Simulation summary

a-InGaZnO4, Zn atom (bonded to 4 O; 3.81 Å from the defect) at an O vacancy holding one H (charge -1; as H on metal; the missing O was bonded to 1 In, 1 Ga and 1 Zn; nearest metals In at 1.5 Å, Ga at 1.6 Å, Ga at 2.6 Å, Ga at 3.5 Å and Ga at 3.6 Å)
functional: LAK on r2SCAN geometries
remark: such values missed their lab check; a learned potential made the glass; the structure isn't a minimum in HSE06; metals trap two of the electrons, and in HSE06 such forms are almost never as stable as charge +1
zinc-67 quadrupolar coupling C_Q: -28.0 MHz